DFT results

crystal; symmetry; system; method; remark; result; experiment
Ru2NiPt3Al6; Cm; -; PET-OMat-S (machine-learned potential); -; E_form -0.86 eV per atom; -
TiVO4; Cmmm; neutral H_i, 24-atom supercell, referenced to the pure elements; r2SCAN; doubtful: it includes the strain energy of another functional's geometry; formation enthalpy -0.24 eV; -
NiAs-type nickel bismuthide; -; (11-20) slab, 8.2 Å slab; PBEsol; -; surface formation energy 0.93 J/m²; -
quartz-type germanium dioxide; -; (0001) slab, 7.7 Å slab; HSE06@PBE; -; calculated bandgap energy 4.32 eV; bulk GeO2 (hexagonal, quartz type, P3121): band gap = 6.6 eV
LaCuOS; P4/nmm; Te substituting for S, 1 in 8; PBE; -; energy of substitution 0.85 eV; -
NiCu4; C2/m; (001) slab, 16.3 Å slab; r2SCAN+rVV10; doubtful: it includes the strain energy of another functional's geometry; surface formation energy 2.08 J/m²; -
SnPbSi4Ge6; Pm; -; r2SCAN; -; "density ρ 5.055 g/cc; average nearest-neighbor distance ⟨dNN⟩ 2.427 Å; cell parameter a 5.777 Å; unit-cell edge length b 4.075 Å; length of lattice vector c 12.20 Å; conventional unit-cell parameter β 90.00 deg"; -
In5AlAs6; P1; Pb_In (site 2 of 5), substituted fraction x = 1/10; PBE; -; calculated HOMO-LUMO gap 0.000 eV; -
thortveitite (scandium disilicate); C2/m; (110) slab, 15.2 Å slab; PBEsol; -; calculated bandgap energy 4.07 eV; -
SiO2 (silica); -; thin (001)-oriented layer, ~9 Å thick, outermost O replaced by Se; PBE0@PBE; -; conduction band minimum below the vacuum level 3.29 eV; -
AuBe5-type HfNi5; -; neutral V_Ni (16-fold site), supercell of 24 atoms, under nickel-rich conditions; PBEsol; -; formation enthalpy 1.72 eV; -
Fe2CoNi; P4/mmm; (110) slab, 4.1 Å slab; PBEsol; -; "density of states N(E) averaged over approximately EF ± 0.2 eV 0.728 states/eV per atom; spin polarization near the Fermi level -60.03 %; largest single-site spin moment (m_max) 2.882 μ_B"; -
C49 zirconium disilicide; -; (001) slab, 7.3 Å slab; PBEsol; doubtful; density of states N(E) averaged over approximately EF ± 0.2 eV 0.387 states/eV per atom; -
CoCu; P-6m2; (11-20) slab, 3.7 Å slab; PBE; -; work function φ 3.72 eV; -
Pb2ZrTiO6; P4mm; V substituting for Ti, 1 in 4; PBEsol; -; "cell parameter a 3.986 Å; length of lattice vector c 8.409 Å; average distance from the dopant site to its nearest neighbor 1.680 Å; relative variation of the volume per atom -0.455 %"; -
Fe5Co2Ni3; P4/mmm; -; r2SCAN; -; "density of states N(E) averaged over approximately EF ± 0.4 eV 0.722 states/eV per atom; spin polarization near the Fermi level -62.06 %; largest single-site spin moment (m_max) 2.856 μ_B"; -
cotunnite-type thorium disulfide; -; (001) slab, 12.8 Å slab; LDA; -; ionization energy 5.36 eV; -
ordered PbSe0.6Te0.4; C2/m; -; HSE06; -; "calculated width of the largest electronic gap close to EF 0.789 eV; calculated HOMO-LUMO gap 0.789 eV"; -
zinc-blende ZnO; -; (110) slab, 8.1 Å slab; HSE06@PBE; -; calculated bandgap energy 2.88 eV; bulk ZnO (zinc blende, F-43m): band gap = 3.27 eV
CdZrP2; P3m1; Hf substituting for Zr, 1 in 9; PBE; -; calculated HOMO-LUMO gap 0.000 eV; -
Al2B2SbP3; Fmm2; -; LDA; doubtful: it includes the strain energy of another functional's geometry; E_mix (ref. AlBSb2 and AlBP2, both P-4m2) 46.11 meV/atom; -
Mg4ZnCd2O7; Cm; -; r2SCAN+rVV10; -; "hole eff. mass (directional harmonic avg.) 1.277 m0; E_mix (ref. Mg4Zn3O7 and Mg4Cd3O7, both C2/m) 19.57 meV/atom"; -
pyrochlore La2Hf2O7; Fd-3m; -; revPBE; doubtful: it includes the strain energy of another functional's geometry; E_form -3.57 eV per atom; -
RuNiSi4; P4/mmm; (101) slab, 9.6 Å slab; PBE; -; work function φ 4.97 eV; -